Computed values

Q: What does DFT (LDA) give for the (110) surface of CoAg₂Cu in P4mm (7.7 Å thick)?
A: The work function φ is 4.8 eV.

Task: estimate the DFT-r2SCAN result for a gold substitutional on mercury in CsCl-type LiHg in Pm-3m (sublattice concentration 1/16).
Answer: N(E) within ~0.4 eV of E_F 0.295 states/eV per atom

Q: What does DFT-PBEsol give for the (11-20) surface of EuGe2-type BaSi₂ (8.1 Å thick)?
A: The specific surface energy is 0.6 J/m^2.

Q: What does DFT-PBEsol give for a neutral nitrogen interstitial in TlInN₂ in P3m1 (supercell of 32 atoms) (remark: doubtful: the moment doesn't fit the electron count, so bands are partly filled on this k-mesh)?
A: The calculated energy separation between the highest filled and lowest empty states is 0.000 eV.

Task: estimate the DFT-PBE result for Al4Ta3NbO16 in Immm.
Answer: hole effective mass m_h* harmonically averaged over directions 1.647 mₑ

Q: What does DFT-r2SCAN give for RbKBaSr5 in Amm2?
A: The mean Sr–neighbor distance (12 nearest neighbors) is 4.468 Å.

Task: estimate the DFT-PBE result for a zinc substitutional on magnesium in MgIn₃ in Pm-3m (sublattice concentration 1/8) (remark: doubtful).
Answer: N(E) within ~0.4 eV of E_F 0.424 states/eV per atom

Task: estimate the WC result for the (001) surface of cubic VC (22.6 Å thick).
Answer: work function φ 4.3 eV
When VC (Fm-3m) is measured, the work function is 3.85 eV (298 K).